Computed values

Q: What does r²SCAN give for the Sr-C pair (SrHf–CO) in baddeleyite-type hafnium oxide (O site (3 × Hf, 2.04–2.14 Å), q = +2) (remark: such values missed their lab check, which had only other elements)?
A: The initial-state Hf 4f core-level binding energy shift relative to the pristine crystal for an atom 2.8 Å from the defect center is 0.15 eV, the initial-state Hf 4f core-level binding energy shift relative to the pristine crystal for an atom 3.2 Å from the defect center is 0.00 eV, the initial-state Hf 4f core-level binding energy shift relative to the pristine crystal for an atom 3.3 Å from the defect center is 0.75 eV and the initial-state Hf 4f core-level binding energy shift relative to the pristine crystal for an atom 3.9 Å from the defect center is 0.57 eV.